Calculated properties

ωB97M-V with measured sublimation enthalpies and rev-vdW-DF2's formation energy of the solid run on reaction Co(iPr-dad)2(g) + 2/3 Si3H8(g) → CoSi2(s) + 4 CH3CCH(g) + 4 HCN(g) + 26/3 H2(g), iPr-dad: 1,4-diisopropyl-1,4-diazabutadiene (remark: this method missed its lab check) finished: reaction enthalpy ΔH at T = 298 K = 11.82 eV
ωB97M-V with measured sublimation enthalpies run on reaction WH2Cp2(g) + 4 CH3CH2OH(g) → W(s) + 4 CH3CHO(g) + 5 C2H4(g) (remark: this method missed its lab check) finished: reaction enthalpy ΔH at T = 298 K = 2.59 eV
ωB97M-V with measured sublimation enthalpies and rev-vdW-DF2's formation energy of the solid run on reaction Ni(EtCp)2(g) + 2 SiH2I2(g) → NiSi2(s) + 2 cyclo[C(CHCH3)CHCHCHCH](g) + 3 H2(g) + 2 I2(g) (remark: this method missed its lab check) finished: reaction enthalpy ΔH at T = 298 K = 3.14 eV
ωB97M-V with measured sublimation enthalpies and rev-vdW-DF2's formation energy of the solid run on reaction ScCp2Cl(g) + 5/2 Si2Cl6(g) → ScSi(s) + 4 SiCl4(g) + 5 C2H2(g) (remark: this method missed its lab check) finished: reaction enthalpy ΔH at T = 298 K = 10.86 eV
ωB97M-V with measured sublimation enthalpies run on reaction Co(acac)2(g) + 3 HCHO(g) → Co(s) + 3 C2H2(g) + 7 CO(g) + 7 H2(g), acac: acetylacetonate (remark: this method missed its lab check) finished: reaction enthalpy ΔH at T = 298 K = 10.91 eV
ωB97M-V with measured sublimation enthalpies and rev-vdW-DF2's formation energy of the solid run on reaction Ru(acac)2(CO)2(g) + AlCl3(g) + 7/2 H2(g) → RuAl(s) + CH3CCC(CH3)O(g) + CH3CHO(g) + CH3CCH(g) + 2 CO(g) + 3 HCl(g) + 2 H2O(g), acac: acetylacetonate (remark: this method missed its lab check) finished: reaction enthalpy ΔH at T = 298 K = 6.24 eV
CCSD(T) with measured sublimation enthalpies run on reaction Ni(CH2CHCH2)Cp(g) + 2 chd(g) → Ni(s) + 10/3 C6H6(g) + 3 H2(g), chd: 1,3-cyclohexadiene finished: reaction enthalpy ΔH at T = 298 K = -1.33 eV
ωB97M(2) with measured sublimation enthalpies run on the reaction Ir(C2H4)2Cp(g) + 5/6 chd(g) → Ir(s) + 25/18 C6H6(g) + 17/6 C2H4(g), chd: 1,3-cyclohexadiene (remark: the same calculation in ωB97M-V missed its lab check) finished: reaction enthalpy ΔH at T = 298 K = 0.21 eV
CCSD(T) with measured sublimation enthalpies run on reaction Rh(hfac)(CO)2(g) + NH3(g) → Rh(s) + 2 CF3CHO(g) + HCN(g) + 2 CO(g) + 1/2 H2(g), hfac: hexafluoroacetylacetonate finished: reaction enthalpy ΔH at T = 298 K = 2.85 eV
CCSD(T) with measured sublimation enthalpies and rev-vdW-DF2's formation energy of the solid run on the reaction 5 Ni(Me-amd)2(g) + 7/2 Al(CH3)3(g) → Ni5Al3(s) + 1/2 Al(Me-amd)(CH3)2(g) + 19/2 CH3CHNCH3(g) + 19/2 HCN(g) + 19/2 CH4(g), Me-amd: N,N'-dimethylacetamidinate finished: reaction enthalpy ΔH at T = 298 K = -0.63 eV
CCSD(T) with measured sublimation enthalpies and rev-vdW-DF2's formation energy of the solid run on the reaction MoH2Cp2(g) + 2 SiH4(g) → MoSi2(s) + 10/3 CH3CCH(g) + 10/3 H2(g) finished: reaction enthalpy ΔH at T = 298 K = 1.59 eV
ωB97M-V with measured sublimation enthalpies run on reaction 6 AlH3(N(CH3)3)(g) + PtF6(g) → Pt(s) + 6 AlF(g) + 6 N(CH3)3(g) + 9 H2(g) (remark: this method missed its lab check) finished: reaction enthalpy ΔH at T = 298 K = -10.41 eV
ωB97M-V with measured sublimation enthalpies and rev-vdW-DF2's formation energy of the solid run on conversion of 5 TiF4 and 13 SiH3N(CH3)2 gas molecules into one formula unit of solid Ti5Si3 plus 13 CH3NCH2, 10 SiF2 and 26 H2 in the gas phase (remark: this method missed its lab check) finished: reaction enthalpy ΔH at T = 298 K = 24.17 eV
ωB97M-V with measured sublimation enthalpies and rev-vdW-DF2's formation energy of the solid run on the reaction CoCp2(g) + 3 Al(C2H5)3(g) → CoAl(s) + 2 AlCp(g) + 6 C2H4(g) + 3 C2H6(g) + 3/2 H2(g) (remark: this method missed its lab check) finished: reaction enthalpy ΔH at T = 298 K = 2.28 eV
ωB97M(2) with measured sublimation enthalpies run on reaction 1/3 [CuCl]3(g) + 1/2 CH3CH2OH(g) → Cu(s) + 1/2 CH3CHO(g) + HCl(g) (remark: the same calculation in ωB97M-V missed its lab check) finished: reaction enthalpy ΔH at T = 298 K = 0.48 eV
ωB97M(2) with measured sublimation enthalpies and rev-vdW-DF2's formation energy of the solid run on conversion of 5 Mo(CO)6 and 9 SiH2Cl2 gas molecules into one formula unit of solid Mo5Si3 plus 6 SiHCl3, 30 CO and 6 H2 in the gas phase (remark: the same calculation in ωB97M-V missed its lab check) finished: reaction enthalpy ΔH at T = 298 K = 11.37 eV
ωB97M-V with measured sublimation enthalpies and rev-vdW-DF2's formation energy of the solid run on reaction 13 Al(CH3CH(CH2)CH3)3(g) + 9 Cu(P(CH3)3)(acac)(g) → Cu9Al4(s) + 9 Al(CH3CH(CH2)CH3)2(acac)(g) + 21 CH3C(CH2)CH3(g) + 9 P(CH3)3(g) + 21/2 H2(g), acac: acetylacetonate (remark: this method missed its lab check) finished: reaction enthalpy ΔH at T = 298 K = -10.01 eV
CCSD(T) with measured sublimation enthalpies run on the reaction Ru(cymene)(chd)(g) + 21/2 CH3OH(g) → Ru(s) + 21/2 CO(g) + 16 CH4(g), chd: 1,3-cyclohexadiene, cymene: p-cymene finished: reaction enthalpy ΔH at T = 298 K = -3.93 eV
ωB97M-V with measured sublimation enthalpies and rev-vdW-DF2's formation energy of the solid run on the reaction 7 Al(CH3CH(CH2)CH3)3(g) + 2 Ni(acac)2(g) → Ni2Al3(s) + 4 Al(CH3CH(CH2)CH3)2(acac)(g) + 13 CH3C(CH2)CH3(g) + 13/2 H2(g), acac: acetylacetonate (remark: this method missed its lab check) finished: reaction enthalpy ΔH at T = 298 K = -3.99 eV
ωB97M(2) with measured sublimation enthalpies and rev-vdW-DF2's formation energy of the solid run on the reaction 2 Co(acac)3(g) + 11 SiCl4(g) → Co2Si(s) + 10 SiCl2(g) + 9 C2H2(g) + 12 CO(g) + 24 HCl(g), acac: acetylacetonate (remark: the same calculation in ωB97M-V missed its lab check) finished: reaction enthalpy ΔH at T = 298 K = 66.40 eV
ωB97M-V with measured sublimation enthalpies and rev-vdW-DF2's formation energy of the solid run on reaction Cu(hfac)2(g) + [AlCl3]2(g) + 21/2 H2(g) → CuAl(s) + Al(hfac)Cl2(g) + CH3CCH(g) + C2H4(g) + 4 HCl(g) + 2 H2O(g) + 6 HF(g), hfac: hexafluoroacetylacetonate (remark: this method missed its lab check) finished: reaction enthalpy ΔH at T = 298 K = -0.30 eV
ωB97M(2) with measured sublimation enthalpies and rev-vdW-DF2's formation energy of the solid run on reaction Ni(EtCp)2(g) + SiH3N(CH3)2(g) → NiSi(s) + 2 cyclo[C(CHCH3)CHCHCHCH](g) + CH3NCH2(g) + 3 H2(g) (remark: the same calculation in ωB97M-V missed its lab check) finished: reaction enthalpy ΔH at T = 298 K = 2.70 eV
ωB97M-V with measured sublimation enthalpies and rev-vdW-DF2's formation energy of the solid run on the reaction 2 Al(CH3CH(CH2)CH3)3(g) + Cu(acac)2(g) → CuAl2(s) + 3/2 CH3CHCHC(CH3)O(g) + 6 CH3C(CH2)CH3(g) + 5/2 CO(g) + 4 H2(g), acac: acetylacetonate (remark: this method missed its lab check) finished: reaction enthalpy ΔH at T = 298 K = 5.85 eV